DFT results

| Formula | Method | Nearest surface Ru distance from adsorbate C [Å] | Nearest surface Ru distance from adsorbate O [Å] | Longest C-C bond length in the adsorbate [Å] | d_C–O of the adsorbed species [Å] |
|---|---|---|---|---|---|
| cyclo-C(CHC)CH(O)CHCHCHCH adsorbed on Ru(10-15) | rev-vdW-DF2 | 2.10 | 1.98 | 1.55 | 1.42 |